Relaxed structures from a DFT study of Sc in place of Ga at the 180° domain wall on (11-20) in wurtzite GaN

They can include metastable forms and reference structures, such as a clean host or a free molecule. Learned potentials proposed many of the starting structures, and made any amorphous part.

The defect with the wall at one place (Ga119N120Sc), relaxed in r2SCAN+rVV10:
240
Lattice="10.3488 0 0 0 11.0052 0 0.0009 2.7505 23.9383" pbc="T T T"
N 2.853 3.034 0.849
N 0.267 4.856 0.848
N 5.44 4.856 0.847
N 2.854 8.536 0.848
N 8.027 8.538 0.848
N 5.44 10.358 0.848
N 8.027 3.036 0.851
Ga 4.83 3.052 0.855
Ga 10.003 3.052 0.86
Ga 2.243 4.838 0.853
Ga 7.416 4.839 0.854
Ga 4.83 8.554 0.853
Ga 10.003 8.555 0.855
Ga 2.243 10.34 0.854
Ga 7.416 10.341 0.854
N 0.267 10.357 0.851
N 2.865 0.281 2.415
Ga 4.807 0.28 2.409
N 8.039 0.282 2.415
Ga 9.981 0.28 2.409
N 0.278 2.105 2.418
Ga 2.22 2.107 2.409
N 5.451 2.106 2.416
Ga 7.393 2.108 2.41
N 2.865 5.784 2.414
Ga 4.806 5.783 2.408
N 8.039 5.785 2.414
Ga 9.981 5.783 2.407
N 0.278 7.608 2.415
Ga 2.22 7.61 2.408
N 5.452 7.608 2.414
Ga 7.394 7.61 2.409
N 2.859 3.027 3.999
Ga 4.807 3.031 3.999
N 8.034 3.027 3.999
Ga 9.981 3.031 3.999
N 0.272 4.863 3.995
Ga 2.22 4.859 3.997
N 5.447 4.863 3.997
Ga 7.394 4.859 3.997
N 2.859 8.529 3.998
Ga 4.807 8.534 3.998
N 8.034 8.53 3.998
Ga 9.981 8.534 3.998
N 0.272 10.366 3.999
Ga 2.22 10.361 3.999
N 5.446 10.366 3.999
Ga 7.394 10.362 3.999
N 0.278 2.105 5.581
Ga 2.219 2.106 5.588
N 5.452 2.105 5.583
Ga 7.394 2.108 5.589
N 2.866 5.785 5.58
Ga 4.807 5.783 5.587
N 8.039 5.785 5.581
Ga 9.981 5.783 5.583
N 0.278 7.608 5.581
Ga 2.22 7.61 5.588
N 5.452 7.609 5.582
Ga 7.394 7.61 5.588
N 2.865 11.286 5.582
Ga 4.807 11.285 5.589
N 8.039 11.287 5.582
Ga 9.981 11.285 5.588
N 2.854 3.032 7.149
N 8.027 3.035 7.149
Ga 4.83 3.051 7.144
Ga 10.004 3.051 7.141
Ga 2.246 4.836 7.139
Ga 7.416 4.839 7.141
N 0.27 4.853 7.137
N 5.439 4.855 7.148
N 2.854 8.536 7.149
N 8.027 8.538 7.148
Ga 4.83 8.554 7.144
Ga 10.003 8.555 7.141
Ga 2.243 10.34 7.143
Ga 7.416 10.342 7.144
N 0.267 10.358 7.146
N 5.44 10.359 7.15
Ga 2.921 2.086 8.845
N 4.897 2.104 8.841
Ga 8.095 2.087 8.844
N 10.071 2.102 8.833
Ga 0.334 5.804 8.826
N 2.311 5.785 8.834
Ga 5.507 5.803 8.843
N 7.482 5.787 8.835
Ga 2.922 7.589 8.845
N 4.897 7.607 8.84
Ga 8.094 7.59 8.843
N 10.071 7.607 8.834
Ga 0.333 11.303 8.841
N 2.31 11.287 8.84
Ga 5.508 11.305 8.846
N 7.484 11.288 8.839
Ga 0.355 3.032 10.391
N 2.298 3.032 10.406
Ga 5.532 3.032 10.401
N 7.474 3.034 10.406
Ga 2.944 4.858 10.396
N 4.885 4.857 10.404
Ga 8.119 4.859 10.392
N 10.059 4.857 10.375
Ga 0.357 8.531 10.395
N 2.298 8.534 10.406
Ga 5.531 8.533 10.401
N 7.473 8.534 10.406
Ga 2.945 10.359 10.399
N 4.887 10.359 10.407
Ga 8.118 10.36 10.399
N 10.06 10.354 10.399
Ga 2.943 2.108 11.992
N 4.89 2.111 11.99
Ga 8.118 2.105 11.99
N 10.065 2.096 11.971
Ga 0.355 5.773 11.958
N 2.307 5.776 11.99
Ga 5.529 5.784 11.988
N 7.472 5.783 11.979
Ga 2.94 7.612 11.995
N 4.888 7.616 11.992
Ga 8.119 7.613 11.994
N 10.069 7.614 11.992
Ga 0.359 11.281 11.979
N 2.306 11.279 11.99
Ga 5.529 11.283 11.994
N 7.476 11.28 11.989
N 10.031 4.804 13.478
Ga 0.353 3.002 13.557
N 2.306 3.026 13.58
Ga 5.528 3.019 13.582
N 7.472 3.013 13.581
Ga 8.098 4.846 13.554
Ga 2.963 4.859 13.576
N 4.913 4.859 13.579
N 2.307 8.533 13.584
Ga 5.528 8.536 13.577
N 7.473 8.539 13.572
Ga 0.354 8.563 13.572
Ga 2.942 10.369 13.582
N 4.89 10.369 13.583
Ga 8.117 10.371 13.579
N 10.065 10.39 13.571
Ga 2.939 2.111 15.174
N 4.888 2.11 15.174
Ga 8.118 2.11 15.174
N 10.069 2.117 15.174
Sc 0.311 5.778 15.174
N 2.38 5.778 15.174
Ga 5.542 5.779 15.174
N 7.515 5.778 15.174
Ga 2.964 7.621 15.174
N 4.914 7.62 15.174
Ga 8.098 7.646 15.174
N 10.032 7.732 15.174
Ga 0.353 11.286 15.174
N 2.302 11.281 15.174
Ga 5.53 11.282 15.174
N 7.48 11.28 15.174
Ga 0.354 3.002 16.79
N 2.307 3.026 16.767
Ga 5.528 3.019 16.765
N 7.473 3.013 16.767
Ga 8.098 4.846 16.793
Ga 2.964 4.858 16.771
N 4.914 4.859 16.769
N 2.307 8.533 16.764
Ga 5.529 8.536 16.771
N 7.473 8.538 16.776
Ga 0.354 8.563 16.775
Ga 2.942 10.369 16.765
N 4.891 10.369 16.765
Ga 8.117 10.371 16.768
N 10.066 10.39 16.777
N 10.031 4.804 16.869
Ga 2.943 2.11 18.359
N 4.89 2.11 18.358
Ga 0.354 5.771 18.392
N 2.307 5.777 18.357
Ga 5.528 5.782 18.363
N 7.473 5.784 18.369
Ga 2.939 7.614 18.355
N 4.888 7.614 18.355
Ga 8.118 7.615 18.357
N 10.07 7.613 18.355
Ga 0.358 11.279 18.371
N 2.307 11.28 18.358
Ga 5.528 11.281 18.357
N 7.476 11.28 18.359
Ga 8.117 13.112 18.36
N 10.065 13.1 18.377
N 2.304 3.027 19.946
Ga 5.531 3.029 19.942
N 7.479 3.028 19.946
Ga 2.944 4.86 19.946
N 4.891 4.862 19.948
Ga 0.356 8.528 19.947
N 2.304 8.528 19.945
Ga 5.531 8.531 19.942
N 7.479 8.528 19.946
Ga 2.945 10.361 19.943
N 4.892 10.364 19.945
Ga 8.117 10.361 19.944
Ga 0.355 3.03 19.952
Ga 8.119 4.861 19.95
N 10.066 4.862 19.977
N 10.066 10.359 19.952
N 2.301 5.784 21.533
Ga 5.532 5.782 21.538
N 7.473 5.784 21.535
Ga 2.946 7.609 21.536
N 4.887 7.608 21.529
Ga 8.119 7.609 21.538
N 10.061 7.607 21.534
Ga 0.357 11.284 21.539
N 2.3 11.285 21.529
Ga 5.532 11.285 21.535
N 7.474 11.286 21.529
Ga 2.945 13.111 21.536
N 4.887 13.11 21.529
Ga 8.119 13.111 21.537
N 10.061 13.108 21.535
Ga 0.36 5.784 21.555
Ga 0.334 3.05 23.095
N 2.311 3.033 23.097
N 7.485 3.034 23.097
Ga 5.509 3.05 23.09
Ga 2.923 4.836 23.093
Ga 8.096 4.838 23.095
N 4.898 4.854 23.098
N 10.072 4.853 23.108
N 2.311 8.536 23.096
N 7.485 8.537 23.097
Ga 0.334 8.555 23.093
Ga 5.509 8.554 23.09
Ga 2.922 10.34 23.09
Ga 8.096 10.341 23.091
N 4.898 10.358 23.096
N 10.072 10.358 23.099

The defect with the wall at one place (Ga119N120Sc), relaxed in r2SCAN+rVV10:
240
Lattice="10.3488 0 0 0 11.0052 0 0.0009 2.7505 23.9383" pbc="T T T"
N 2.86 3.035 0.845
N 8.034 3.033 0.845
Ga 10.01 3.05 0.847
Ga 2.248 4.839 0.85
N 0.272 4.853 0.839
N 5.446 4.856 0.846
N 2.862 8.539 0.84
N 8.032 8.537 0.84
Ga 4.837 8.555 0.848
Ga 10.009 8.556 0.831
Ga 2.249 10.342 0.849
N 0.273 10.358 0.84
N 5.446 10.359 0.845
Ga 4.835 3.052 0.852
Ga 7.423 4.838 0.851
Ga 7.422 10.341 0.85
N 2.87 0.281 2.411
Ga 4.813 0.28 2.406
N 8.046 0.28 2.412
Ga 9.987 0.278 2.401
N 0.284 2.1 2.405
Ga 2.226 2.106 2.405
N 5.457 2.105 2.413
Ga 7.399 2.105 2.405
N 2.87 5.786 2.412
Ga 4.812 5.784 2.406
N 8.046 5.784 2.411
Ga 9.988 5.784 2.397
N 0.284 7.609 2.38
Ga 2.225 7.611 2.398
N 5.459 7.609 2.409
Ga 7.4 7.61 2.401
N 2.868 3.026 3.994
Ga 4.815 3.029 3.999
N 8.038 3.026 3.995
Ga 9.985 3.028 3.985
N 0.279 4.848 3.976
Ga 2.226 4.857 3.996
N 5.454 4.862 3.996
Ga 7.401 4.86 3.997
N 2.872 8.535 3.985
Ga 4.815 8.535 3.993
N 8.037 8.528 3.995
Ga 9.99 8.525 3.964
N 0.275 10.366 3.998
Ga 2.225 10.365 3.999
N 5.457 10.367 3.998
Ga 7.404 10.364 4.001
N 0.313 7.557 5.484
N 0.279 2.137 5.576
Ga 2.228 2.118 5.585
N 5.454 2.116 5.589
Ga 7.402 2.116 5.588
N 2.872 5.765 5.587
Ga 4.816 5.771 5.587
N 8.038 5.778 5.586
Ga 9.991 5.754 5.563
Ga 2.246 7.598 5.56
N 5.431 7.611 5.584
Ga 7.381 7.61 5.582
N 2.872 11.29 5.578
Ga 4.816 11.288 5.582
N 8.038 11.285 5.589
Ga 9.991 11.315 5.577
N 2.864 3.026 7.18
Ga 4.815 3.028 7.18
N 8.042 3.028 7.18
Ga 9.992 3.032 7.18
N 0.275 4.869 7.18
Ga 2.226 4.862 7.18
N 5.457 4.862 7.18
Ga 7.406 4.862 7.18
N 2.83 8.53 7.18
Ga 4.803 8.531 7.18
N 7.964 8.53 7.18
Sc 10.034 8.53 7.179
Ga 2.246 10.398 7.18
N 5.431 10.372 7.18
Ga 7.38 10.373 7.18
N 0.313 10.484 7.18
N 0.279 2.137 8.783
Ga 2.227 2.117 8.774
N 5.454 2.116 8.77
Ga 7.402 2.115 8.77
N 2.872 5.764 8.772
Ga 4.816 5.771 8.771
N 8.038 5.777 8.773
Ga 9.991 5.754 8.796
Ga 2.246 7.598 8.799
N 5.431 7.611 8.775
Ga 7.381 7.61 8.776
N 2.872 11.29 8.781
Ga 4.816 11.288 8.776
N 8.038 11.285 8.769
Ga 9.99 11.315 8.781
N 0.313 7.556 8.874
N 2.868 3.027 10.365
Ga 4.816 3.027 10.362
N 8.038 3.027 10.363
Ga 9.987 3.026 10.377
N 0.279 4.847 10.382
Ga 2.228 4.859 10.366
N 5.454 4.861 10.363
Ga 7.402 4.861 10.364
N 2.872 8.536 10.374
Ga 4.816 8.533 10.368
N 8.038 8.529 10.363
Ga 9.99 8.523 10.397
N 0.275 10.365 10.361
Ga 2.226 10.366 10.362
N 5.457 10.366 10.361
Ga 7.405 10.366 10.361
Ga 2.227 2.108 11.949
Ga 7.4 2.107 11.948
Ga 4.814 5.781 11.948
Ga 4.814 11.283 11.947
N 0.279 2.105 11.958
N 5.452 2.11 11.95
N 2.865 5.78 11.951
N 8.041 5.779 11.951
Ga 9.99 5.782 11.957
N 0.279 7.614 11.982
Ga 2.226 7.613 11.956
N 5.454 7.614 11.953
Ga 7.401 7.612 11.952
N 2.865 11.28 11.952
N 8.04 11.28 11.951
Ga 9.989 11.28 11.952
N 2.871 3.033 13.535
Ga 4.812 3.031 13.54
N 8.045 3.032 13.534
Ga 9.987 3.03 13.545
N 0.284 4.855 13.541
Ga 2.225 4.858 13.542
N 5.458 4.857 13.534
Ga 7.4 4.858 13.541
N 2.872 8.536 13.541
Ga 4.813 8.534 13.544
N 8.043 8.536 13.539
N 0.284 10.359 13.539
Ga 2.226 10.361 13.543
N 5.457 10.36 13.534
Ga 7.399 10.361 13.542
Ga 9.985 8.535 13.56
N 0.273 2.104 15.104
Ga 2.249 2.088 15.096
N 5.447 2.105 15.101
Ga 7.423 2.087 15.096
N 2.86 5.786 15.102
Ga 4.836 5.802 15.096
N 8.034 5.785 15.102
Ga 10.01 5.802 15.1
N 0.272 7.605 15.114
Ga 2.248 7.59 15.1
N 5.446 7.606 15.103
Ga 7.421 7.588 15.098
N 2.86 11.289 15.102
Ga 4.836 11.306 15.095
N 8.034 11.288 15.102
Ga 10.01 11.306 15.098
N 2.316 3.035 16.792
N 7.49 3.034 16.791
Ga 0.34 3.052 16.799
Ga 5.514 3.051 16.797
Ga 2.927 4.838 16.798
Ga 8.101 4.838 16.798
N 4.903 4.856 16.791
N 10.076 4.854 16.794
N 2.317 8.538 16.795
N 7.49 8.536 16.793
Ga 0.341 8.554 16.804
Ga 5.514 8.554 16.798
Ga 2.928 10.342 16.797
Ga 8.101 10.34 16.797
N 4.904 10.358 16.791
N 10.077 10.358 16.792
Ga 0.363 5.782 18.353
N 2.305 5.785 18.359
Ga 5.537 5.782 18.352
N 7.479 5.784 18.359
Ga 2.95 7.61 18.354
N 4.892 7.608 18.359
Ga 8.124 7.609 18.353
N 10.066 7.607 18.361
Ga 0.363 11.286 18.351
N 2.305 11.288 18.358
Ga 5.537 11.285 18.352
N 7.479 11.287 18.357
Ga 2.95 13.113 18.352
N 4.892 13.111 18.358
Ga 8.124 13.112 18.352
N 10.066 13.11 18.358
Ga 0.363 3.031 19.942
N 2.31 3.027 19.942
Ga 5.537 3.031 19.942
N 7.485 3.026 19.942
Ga 2.95 4.859 19.942
N 4.897 4.863 19.942
Ga 8.124 4.858 19.942
N 10.072 4.863 19.942
Ga 0.363 8.533 19.943
N 2.31 8.53 19.943
Ga 5.537 8.533 19.943
N 7.484 8.529 19.943
Ga 2.95 10.362 19.941
N 4.897 10.366 19.941
Ga 8.124 10.361 19.941
N 10.072 10.365 19.939
Ga 0.363 5.782 21.531
N 2.305 5.784 21.526
Ga 5.537 5.782 21.532
N 7.479 5.784 21.526
Ga 2.95 7.61 21.532
N 4.892 7.608 21.526
Ga 8.124 7.609 21.532
N 10.066 7.607 21.525
Ga 0.363 11.285 21.526
N 2.305 11.287 21.524
Ga 5.537 11.285 21.53
N 7.478 11.287 21.523
Ga 2.95 13.113 21.531
N 4.892 13.111 21.526
Ga 8.124 13.112 21.532
N 10.067 13.11 21.525
N 2.317 3.035 23.092
N 7.49 3.033 23.093
Ga 0.341 3.052 23.084
Ga 5.514 3.051 23.087
Ga 2.928 4.839 23.087
Ga 8.101 4.837 23.087
N 4.904 4.856 23.094
N 10.077 4.855 23.09
N 2.317 8.538 23.093
N 7.49 8.534 23.093
Ga 0.341 8.553 23.084
Ga 5.514 8.553 23.088
Ga 2.928 10.341 23.085
Ga 8.098 10.339 23.083
N 4.905 10.357 23.091
N 10.074 10.356 23.081

The defect with the wall at one place (Ga119N120Sc), relaxed in r2SCAN+rVV10:
240
Lattice="10.3488 0 0 0 11.0052 0 0.0009 2.7505 23.9383" pbc="T T T"
N 2.854 3.034 0.844
N 8.028 3.034 0.845
Ga 10.004 3.051 0.85
N 0.267 4.854 0.845
N 5.441 4.855 0.845
N 2.854 8.536 0.845
N 8.028 8.537 0.846
Ga 2.243 10.34 0.849
Ga 7.417 10.341 0.849
N 0.267 10.357 0.841
N 5.441 10.357 0.843
Ga 4.83 3.051 0.85
Ga 2.243 4.838 0.85
Ga 7.417 4.838 0.851
Ga 4.83 8.553 0.851
Ga 10.004 8.554 0.851
N 2.866 0.281 2.409
Ga 4.807 0.28 2.404
N 8.04 0.282 2.409
Ga 9.982 0.28 2.399
N 0.278 2.105 2.41
Ga 2.22 2.107 2.404
N 5.452 2.105 2.412
Ga 7.394 2.107 2.405
N 2.866 5.783 2.411
Ga 4.808 5.782 2.406
N 8.04 5.784 2.412
Ga 9.982 5.782 2.404
N 0.279 7.607 2.41
Ga 2.22 7.609 2.405
N 5.452 7.607 2.412
Ga 7.394 7.609 2.406
N 2.86 3.026 3.994
Ga 4.808 3.03 3.996
N 8.034 3.027 3.995
Ga 9.982 3.031 3.993
N 0.273 4.863 3.993
Ga 2.22 4.858 3.994
N 5.447 4.863 3.996
Ga 7.395 4.859 3.996
N 2.86 8.528 3.995
Ga 4.808 8.532 3.996
N 8.035 8.528 3.995
Ga 9.982 8.532 3.993
N 0.273 10.364 3.985
Ga 2.22 10.36 3.991
N 5.448 10.364 3.993
Ga 7.394 10.361 3.992
N 0.278 2.104 5.575
Ga 2.22 2.105 5.583
N 5.453 2.106 5.58
Ga 7.395 2.107 5.585
N 2.866 5.783 5.578
Ga 4.808 5.781 5.586
N 8.04 5.784 5.581
Ga 9.982 5.781 5.583
N 0.278 7.606 5.576
Ga 2.22 7.608 5.585
N 5.454 7.607 5.58
Ga 7.396 7.61 5.586
N 2.868 11.286 5.574
Ga 4.808 11.285 5.582
N 8.039 11.287 5.575
Ga 9.982 11.285 5.569
N 2.852 3.029 7.147
Ga 4.828 3.049 7.143
N 8.029 3.034 7.146
Ga 10.004 3.048 7.137
N 0.271 4.849 7.139
Ga 2.247 4.834 7.138
Ga 7.416 4.837 7.142
N 5.439 4.853 7.148
N 2.855 8.532 7.146
N 8.028 8.541 7.147
Ga 4.831 8.552 7.141
Ga 10.004 8.556 7.135
Ga 2.251 10.338 7.134
Ga 7.414 10.344 7.137
N 0.278 10.356 7.117
N 5.437 10.357 7.144
Ga 2.916 2.086 8.846
N 4.891 2.106 8.841
Ga 8.097 2.091 8.845
N 10.076 2.106 8.838
Ga 0.337 5.798 8.829
N 2.314 5.781 8.835
Ga 5.507 5.801 8.845
N 7.481 5.784 8.837
Ga 2.923 7.586 8.843
N 4.897 7.605 8.838
Ga 8.097 7.586 8.84
N 10.072 7.59 8.817
Ga 0.329 11.299 8.805
N 2.312 11.283 8.835
Ga 5.505 11.309 8.839
N 7.474 11.297 8.829
N 10.023 10.302 10.297
N 2.301 3.033 10.41
Ga 5.53 3.036 10.398
N 7.468 3.041 10.399
Ga 0.356 3.062 10.393
Ga 2.944 4.861 10.402
N 4.885 4.861 10.41
Ga 8.119 4.865 10.4
N 10.06 4.881 10.398
Ga 0.356 8.508 10.375
N 2.301 8.532 10.406
Ga 5.53 8.525 10.402
N 7.467 8.52 10.407
Ga 8.098 10.345 10.372
Ga 2.965 10.357 10.395
N 4.907 10.357 10.405
Ga 2.964 2.115 11.999
N 4.913 2.117 11.997
Ga 8.099 2.142 11.999
N 10.031 2.227 11.997
Ga 0.353 5.784 11.999
N 2.302 5.777 11.996
Ga 5.53 5.78 11.999
N 7.48 5.776 11.997
Ga 2.939 7.611 11.999
N 4.887 7.613 11.997
Ga 8.119 7.611 11.999
N 10.069 7.621 11.995
Sc 0.309 11.278 11.995
N 2.378 11.279 11.996
Ga 5.542 11.282 11.999
N 7.514 11.279 11.996
N 2.306 3.03 13.586
Ga 5.528 3.032 13.594
N 7.472 3.035 13.599
Ga 0.354 3.059 13.598
Ga 2.942 4.866 13.587
N 4.89 4.866 13.588
Ga 8.117 4.868 13.591
N 10.065 4.887 13.6
Ga 0.353 8.504 13.613
N 2.306 8.527 13.59
Ga 5.528 8.521 13.588
N 7.472 8.515 13.59
Ga 8.098 10.348 13.616
Ga 2.963 10.361 13.593
N 4.913 10.361 13.592
N 10.031 10.307 13.691
Ga 2.939 2.111 15.178
N 4.887 2.111 15.178
Ga 8.118 2.111 15.18
N 10.069 2.11 15.178
Ga 0.358 5.777 15.194
N 2.306 5.777 15.181
Ga 5.528 5.778 15.18
N 7.476 5.777 15.182
Ga 2.943 7.611 15.181
N 4.89 7.612 15.181
Ga 8.117 7.609 15.183
N 10.065 7.598 15.199
Ga 0.354 11.274 15.214
N 2.307 11.279 15.18
Ga 5.528 11.284 15.185
N 7.472 11.286 15.191
Ga 0.355 3.024 16.772
N 2.303 3.026 16.767
Ga 5.529 3.026 16.767
N 7.479 3.026 16.769
Ga 2.943 4.859 16.768
N 4.891 4.86 16.767
Ga 8.116 4.859 16.769
N 10.065 4.855 16.774
Ga 0.353 8.53 16.776
N 2.303 8.53 16.768
Ga 5.53 8.53 16.767
N 7.479 8.531 16.768
Ga 2.942 10.363 16.771
N 4.89 10.363 16.77
Ga 8.117 10.365 16.775
N 10.065 10.364 16.798
Ga 2.943 2.11 18.356
N 4.891 2.109 18.355
Ga 8.116 2.11 18.357
N 10.065 2.108 18.36
Ga 0.355 5.777 18.359
N 2.304 5.778 18.355
Ga 5.529 5.778 18.355
N 7.478 5.779 18.356
Ga 2.942 7.612 18.356
N 4.891 7.612 18.355
Ga 8.116 7.612 18.357
N 10.065 7.61 18.361
Ga 0.357 11.282 18.374
N 2.305 11.282 18.359
Ga 5.529 11.281 18.358
N 7.477 11.281 18.361
Ga 0.356 3.029 19.943
N 2.305 3.027 19.943
Ga 5.531 3.029 19.94
N 7.479 3.027 19.944
Ga 2.944 4.859 19.94
N 4.892 4.862 19.943
Ga 8.118 4.859 19.941
N 10.066 4.861 19.946
Ga 0.356 8.53 19.945
N 2.305 8.529 19.944
Ga 5.531 8.53 19.941
N 7.479 8.529 19.944
Ga 2.944 10.361 19.943
N 4.892 10.363 19.945
Ga 8.118 10.362 19.945
N 10.065 10.362 19.955
Ga 0.358 5.782 21.535
N 2.3 5.783 21.527
Ga 5.532 5.782 21.533
N 7.474 5.783 21.527
Ga 2.945 7.608 21.533
N 4.887 7.607 21.527
Ga 8.119 7.608 21.534
N 10.061 7.606 21.53
Ga 0.358 11.285 21.54
N 2.3 11.286 21.529
Ga 5.532 11.284 21.534
N 7.474 11.286 21.529
Ga 2.945 13.111 21.533
N 4.887 13.11 21.526
Ga 8.119 13.111 21.533
N 10.061 13.11 21.528
N 2.311 3.034 23.092
N 7.485 3.034 23.093
Ga 0.335 3.051 23.086
Ga 5.509 3.05 23.087
Ga 2.922 4.837 23.087
Ga 8.096 4.837 23.087
N 4.899 4.854 23.093
N 10.072 4.854 23.094
N 2.311 8.536 23.093
N 7.485 8.536 23.094
Ga 0.335 8.553 23.089
Ga 5.509 8.553 23.087
Ga 2.923 10.339 23.088
Ga 8.096 10.34 23.089
N 4.899 10.356 23.094
N 10.072 10.356 23.097

The defect with the wall at one place (Ga119N120Sc), relaxed in r2SCAN+rVV10:
240
Lattice="10.3488 0 0 0 11.0052 0 0.0009 2.7505 23.9383" pbc="T T T"
N 2.853 3.034 0.845
N 8.027 3.034 0.844
Ga 10.004 3.051 0.85
N 0.267 4.854 0.845
N 5.44 4.855 0.845
N 2.854 8.536 0.845
N 8.027 8.537 0.846
Ga 2.242 10.34 0.849
Ga 7.416 10.341 0.849
N 0.266 10.357 0.841
N 5.44 10.358 0.843
Ga 4.829 3.051 0.85
Ga 2.243 4.837 0.851
Ga 7.416 4.838 0.85
Ga 4.83 8.554 0.851
Ga 10.004 8.554 0.851
N 2.864 0.281 2.41
Ga 4.806 0.28 2.403
N 8.038 0.282 2.408
Ga 9.98 0.28 2.398
N 0.277 2.105 2.41
Ga 2.219 2.106 2.404
N 5.451 2.105 2.411
Ga 7.393 2.107 2.403
N 2.865 5.783 2.412
Ga 4.806 5.782 2.405
N 8.039 5.784 2.411
Ga 9.981 5.782 2.403
N 0.278 7.607 2.41
Ga 2.219 7.609 2.404
N 5.452 7.608 2.411
Ga 7.393 7.609 2.405
N 2.859 3.027 3.995
Ga 4.807 3.029 3.998
N 8.033 3.028 3.993
Ga 9.981 3.029 3.996
N 0.272 4.861 3.992
Ga 2.221 4.86 3.998
N 5.446 4.862 3.995
Ga 7.394 4.861 3.997
N 2.86 8.529 3.995
Ga 4.808 8.531 3.998
N 8.034 8.53 3.994
Ga 9.982 8.53 3.995
N 0.273 10.362 3.984
Ga 2.221 10.362 3.996
N 5.446 10.364 3.993
Ga 7.394 10.363 3.993
N 0.271 2.11 5.58
Ga 2.219 2.108 5.58
N 5.445 2.111 5.583
Ga 7.394 2.11 5.578
N 2.859 5.777 5.584
Ga 4.808 5.78 5.58
N 8.034 5.779 5.582
Ga 9.983 5.778 5.577
N 0.272 7.611 5.579
Ga 2.22 7.61 5.579
N 5.448 7.613 5.583
Ga 7.396 7.612 5.58
N 2.859 11.281 5.581
Ga 4.806 11.283 5.576
N 8.033 11.282 5.576
Ga 9.982 11.283 5.563
N 0.28 10.359 7.141
N 2.86 3.027 7.169
Ga 4.802 3.031 7.173
N 8.038 3.034 7.164
Ga 9.981 3.027 7.172
N 0.277 4.85 7.161
Ga 2.219 4.854 7.174
N 5.451 4.856 7.167
Ga 7.392 4.858 7.171
N 2.866 8.535 7.165
Ga 4.807 8.534 7.172
N 8.04 8.537 7.168
Ga 9.983 8.535 7.169
Ga 2.222 10.361 7.173
N 5.449 10.36 7.162
Ga 7.388 10.362 7.164
N 0.263 2.1 8.739
Ga 2.242 2.08 8.734
N 5.433 2.11 8.737
Ga 7.408 2.097 8.725
N 2.856 5.778 8.735
Ga 4.831 5.8 8.73
N 8.026 5.786 8.73
Ga 10.003 5.803 8.714
N 0.281 7.593 8.713
Ga 2.253 7.584 8.724
N 5.438 7.606 8.734
Ga 7.415 7.588 8.727
N 2.86 11.282 8.737
Ga 4.838 11.306 8.726
N 8.008 11.299 8.722
Ga 9.984 11.299 8.688
N 10.045 10.295 10.325
N 2.313 3.034 10.429
N 7.478 3.046 10.419
Ga 0.334 3.086 10.422
Ga 5.507 3.059 10.432
Ga 2.922 4.841 10.436
Ga 8.099 4.848 10.431
N 4.897 4.862 10.432
N 10.076 4.886 10.417
Ga 0.334 8.52 10.411
N 2.317 8.529 10.426
Ga 5.508 8.544 10.436
N 7.479 8.523 10.431
Ga 2.949 10.33 10.432
Ga 8.079 10.328 10.405
N 4.927 10.358 10.422
Ga 2.966 2.113 11.993
N 4.909 2.112 12.001
Ga 8.101 2.141 11.993
N 10.027 2.226 11.999
Ga 0.356 5.786 11.997
N 2.299 5.78 12.002
Ga 5.534 5.783 11.995
N 7.477 5.782 12.001
Ga 2.942 7.607 11.995
N 4.884 7.608 12.002
Ga 8.121 7.609 11.995
N 10.065 7.613 12.002
Sc 0.315 11.284 11.99
N 2.379 11.282 12
Ga 5.546 11.285 11.993
N 7.511 11.286 11.999
N 2.308 3.028 13.586
Ga 5.53 3.034 13.596
N 7.473 3.034 13.598
Ga 0.356 3.061 13.6
Ga 2.945 4.863 13.591
N 4.892 4.867 13.588
Ga 8.119 4.866 13.594
N 10.066 4.887 13.601
Ga 0.356 8.506 13.616
N 2.308 8.526 13.59
Ga 5.531 8.523 13.592
N 7.474 8.515 13.59
Ga 8.101 10.347 13.617
Ga 2.966 10.358 13.597
N 4.915 10.363 13.591
N 10.033 10.307 13.689
Ga 2.939 2.11 15.177
N 4.888 2.111 15.178
Ga 8.118 2.111 15.179
N 10.07 2.11 15.177
Ga 0.358 5.776 15.194
N 2.307 5.776 15.181
Ga 5.529 5.778 15.18
N 7.477 5.777 15.182
Ga 2.943 7.611 15.182
N 4.891 7.611 15.181
Ga 8.118 7.609 15.183
N 10.066 7.597 15.2
Ga 0.354 11.273 15.213
N 2.307 11.278 15.18
Ga 5.529 11.283 15.185
N 7.473 11.286 15.191
Ga 0.355 3.023 16.772
N 2.304 3.025 16.767
Ga 5.53 3.026 16.767
N 7.479 3.026 16.768
Ga 2.944 4.859 16.769
N 4.892 4.86 16.768
Ga 8.117 4.859 16.769
N 10.066 4.854 16.775
Ga 0.354 8.53 16.777
N 2.304 8.529 16.769
Ga 5.53 8.53 16.768
N 7.479 8.531 16.768
Ga 2.943 10.363 16.772
N 4.891 10.363 16.77
Ga 8.118 10.365 16.775
N 10.066 10.363 16.798
Ga 2.943 2.11 18.356
N 4.892 2.109 18.355
Ga 8.116 2.109 18.357
Ga 0.355 5.776 18.36
N 2.304 5.778 18.355
Ga 5.53 5.778 18.355
N 7.479 5.778 18.356
Ga 2.942 7.612 18.356
N 4.891 7.612 18.355
Ga 8.117 7.612 18.357
N 10.066 7.609 18.362
Ga 0.357 11.281 18.374
N 2.306 11.281 18.359
Ga 5.529 11.28 18.358
N 7.477 11.281 18.361
N 10.066 13.113 18.36
Ga 0.356 3.029 19.943
N 2.305 3.026 19.943
Ga 5.531 3.028 19.94
N 7.479 3.027 19.944
Ga 2.944 4.859 19.941
N 4.892 4.861 19.943
Ga 8.118 4.859 19.941
N 10.066 4.861 19.946
Ga 0.356 8.53 19.945
N 2.305 8.528 19.944
Ga 5.531 8.53 19.941
N 7.479 8.528 19.944
Ga 2.945 10.361 19.943
N 4.892 10.363 19.945
Ga 8.118 10.361 19.944
N 10.065 10.362 19.955
Ga 0.358 5.782 21.535
N 2.3 5.783 21.527
Ga 5.532 5.782 21.533
N 7.473 5.783 21.527
Ga 2.945 7.608 21.534
N 4.887 7.607 21.527
Ga 8.119 7.608 21.534
N 10.061 7.606 21.53
Ga 0.358 11.284 21.54
N 2.3 11.286 21.529
Ga 5.532 11.284 21.534
N 7.473 11.286 21.529
Ga 2.945 13.111 21.533
N 4.887 13.11 21.526
Ga 8.119 13.111 21.533
N 10.061 13.109 21.528
N 2.311 3.033 23.093
N 7.484 3.034 23.093
Ga 0.335 3.051 23.087
Ga 5.508 3.051 23.086
Ga 2.922 4.837 23.087
Ga 8.096 4.837 23.087
N 4.898 4.854 23.093
N 10.072 4.854 23.094
N 2.311 8.535 23.094
N 7.484 8.536 23.093
Ga 0.335 8.553 23.089
Ga 5.509 8.553 23.087
Ga 2.922 10.339 23.088
Ga 8.096 10.339 23.089
N 4.898 10.357 23.094
N 10.072 10.356 23.097
